[DFT (PBEsol)] Ni6PtSb (nickel platinum antimonide) in Fm-3m: shear elastic modulus = 82 GPa, Young's modulus E = 219 GPa
[DFT (r2SCAN)] ZnMn2S4 (zinc manganese sulfide) in Fd-3m: formation energy E_f of the most favorable swap defect between two different elements = 0.60 eV